Simulation summary

ScInGaAlO$_{6}$ (R3) by LDA (remark: doubtful: it includes the strain energy of another functional's geometry) => formation energy from the elements -2.79 eV/atom
beta-yttrium disilicate (C2/m), (110) surface, slab thickness = 10.7 Å by PBEsol => E$_{surf}$ 1.04 J/m²
LiIn (Pm-3m), neutral N interstitial, 32-atom cell by SCAN => density of states within about 0.4 eV of the Fermi energy 0.283 states/eV per atom
ordered Sn$_{0.5}$Ge$_{0.25}$Si$_{0.25}$O$_{2}$ (C2/m) by LDA => reciprocal of the direction-averaged inverse hole effective mass 1.318 mₑ
ZrTiCoSi$_{2}$ (I$\bar{4}$m2) by PET-OMat-S (machine-learned potential) => formation energy from the elements -0.66 eV/atom
ordered Ga$_{0.5}$Al$_{0.5}$As$_{0.5}$Sb$_{0.5}$ (P3m1), (11$\bar{2}$0) surface, slab thickness = 4.2 Å by PET-MAD-S 1.6 (machine-learned potential) => E$_{surf}$ 0.47 J/m²
nickel trialuminide (NiAl$_{3}$) (P2$_{1}$/m), (010) surface, slab thickness = 7.2 Å by PBEsol => E$_{vac}$ − E$_{F}$ 4.28 eV
ordered Rb$_{0.5}$K$_{0.5}$LaMg$_{2}$O$_{4}$ (I4/mmm) by PBEsol (remark: doubtful) => reciprocal of the direction-averaged inverse hole effective mass 1.520 mₑ
3R-molybdenum diselenide, 2D form, 2 monolayers by PBE+D3(BJ) => cleavage energy E$_{cl}$ 0.58 J/m²
HfTi2 (P-6m2) by PET-OMAD-S (machine-learned potential) => volume per atom 18.1 Å³/atom
ordered In$_{0.5}$Ga$_{0.5}$As (P3m1), neutral As vacancy (V$_{\mathrm{As}}$) (site 3 of 6), 48-site supercell, all Δμ = 0 relative to the elemental phases by revPBE+D3(BJ) (remark: doubtful: it includes the strain energy of another functional's geometry) => E$_{form}$ 2.63 eV
ordered In$_{0.5}$Ga$_{0.5}$N (P3m1), neutral N-on-Ga antisite (N$_{\mathrm{Ga}}$), 36-site supercell, all Δμ = 0 relative to the elemental phases by PBEsol => E$_{form}$ 6.15 eV